DFT results

We ran PBEsol on Nb2Se5 in Pmmn (remark: without LO-TO splitting) and found that its highest phonon wavenumber at q = 0 (without LO–TO splitting) is 341 cm⁻¹.